Computed values

formula & method & logarithmic average phonon frequency ω$_{log}$ in r2SCAN [meV] & intrinsic London penetration depth calculated with r²SCAN [nm] & intrinsic coherence length ξ$_0$ from r²SCAN [nm] & r2SCAN-calculated λ × mean-squared phonon energy [meV²] \\
\hline
cubic antiperovskite La$_3$AlN & r2SCAN & 13.5 & 71 & 3490 & 137 \\